Calculated properties

LDA run on Ca2N2I in C2/c, no. 15, (010) face, 6.1 Å thick layer finished: work function = 2.54 eV
PET-OMat-S (machine-learned potential) run on YMnVSi2 in I-4m2, no. 119 finished: energy of formation = -0.59 eV per atom
PBEsol+DMFT run on Li2ScMnS4 in P2/m, no. 10, neutral lithium-on-manganese antisite defect (Li_Mn), 32-atom simulation cell finished: largest lasting moment of a d shell in the paramagnet = 3.872 μB, largest instantaneous moment of a d shell = 3.992 μB
MACE-MPA-0 (machine-learned potential) run on FeNi2 in I41/amd finished: lowest optical phonon at the zone centre (negative if imaginary) = 102.4 cm⁻¹
PET-OMAD-S+D3(BJ) (machine-learned potential) run on Rb5H3Cl2 in C2/m, no. 12 (remark: without LO-TO splitting) finished: top optical phonon = 770 cm⁻¹
HSE06 run on La3Mn2N5 in Immm, (010) surface, 3.7 Å film (remark: not the ground state; doubtful) finished: ionization potential = 3.28 eV
optPBE-vdW run on SrCu2As2 in P4/nmm, no. 129, (100) face, 6.4 Å thick layer finished: work function = 4.23 eV
r²SCAN run on cesium tetraiodomercurate in P21, no. 4, selenium on the iodine site (Se_I) (site 3 of 4), 1 in every 16 substituted finished: net spin moment of the cell = 1 μB, largest spin moment on one atom = 0.521 μB
LDA run on K2Mg2AsBi in P4mm finished: volume = 28.5 Å³ per atom
LDA run on MoRu3Si2 in P4/mmm, no. 123 (remark: doubtful: it includes the strain energy of another functional's geometry) finished: energy of formation = -0.48 eV per atom
LDA run on Ti5Ru4Ga in P4/mmm, no. 123, (110) face, 4.3 Å thick layer finished: work function = 4.23 eV
HSEsol run on IrPt3 in P4/nmm, no. 129 finished: density of states within about 0.2 eV of the Fermi level = 1.079 states/eV per atom
HSE06 run on Sr3AgIn in Cmcm, no. 63, (001) face, 8.5 Å thick layer (remark: doubtful: it includes the strain energy of another functional's geometry) finished: surface energy = 0.48 J/m²
r²SCAN+D3(BJ)-ATM run on Zr3N in R-3c, no. 167, (10-10) face, 8.1 Å thick layer finished: calculated band gap = 0.00 eV
PBEsol run on Au4In4SnBi3 in Pm, no. 6 finished: density of states within about 0.4 eV of the Fermi level = 0.405 states/eV per atom, shear modulus (Hill average) = 13.38 GPa, Young's modulus (Hill average) = 37.36 GPa, highest zone-centre vibration of the computed cell = 152.0 cm⁻¹, energy of mixing from AuInBi and AuInSn in the R-3m structure = 3.942 meV/atom, Poisson's ratio (Hill average) = 0.396
optB88-vdW run on V5Ru2 in C2/m, (100) surface, 4.6 Å film finished: density of states within about 0.2 eV of the Fermi level = 1.558 states/eV per atom
HSE06 run on BiSb3Te6 in Imm2, no. 44, (010) face, 12.6 Å thick layer (remark: doubtful: it includes the strain energy of another functional's geometry) finished: surface energy = -0.16 J/m²
r²SCAN run on ordered InP0.8Sb0.2 in Cm, no. 8, (010) face, 4.2 Å thick layer finished: ionization potential = 5.45 eV
r²SCAN+D3(BJ)-ATM run on Y2InSn2 in P4/mbm, no. 127, (100) face, 15.4 Å thick layer finished: work function = 3.39 eV
HSE06 run on potassium hexachlorocadmate in R-3c, no. 167, neutral vacant chlorine site (Va_Cl), 44-atom simulation cell finished: calculated widest gap near the Fermi level = 3.264 eV, calculated gap between filled and empty levels = 1.358 eV, net spin moment of the cell = 1 μB, largest spin moment on one atom = 0.280 μB
r²SCAN+rVV10 run on SnPSe3 in P21/c, no. 14, silicon on the tin site (Si_Sn), 1 in every 8 substituted finished: substitution energy = 1.44 eV
PET-OMat-S (machine-learned potential) run on ordered FeGe0.5Si0.5 in P4/mmm, no. 123 finished: shear modulus (Hill average) = 85.52 GPa, Young's modulus (Hill average) = 225.4 GPa, elastic constant C11 = 372.9 GPa, elastic constant C12 = 125.0 GPa, elastic constant C13 = 129.7 GPa, elastic constant C33 = 340.6 GPa
vdW-DF3-opt1 run on PbSiGe6 in I-4, no. 82 (remark: doubtful: it includes the strain energy of another functional's geometry) finished: energy of mixing from SiGe3 and PbGe3 in the I-42d structure = 24.42 meV/atom
HSEsol run on Ta8VN9 in R3m, no. 160, two solute atoms far from each other finished: density of states within about 0.4 eV of the Fermi level = 0.031 states/eV per atom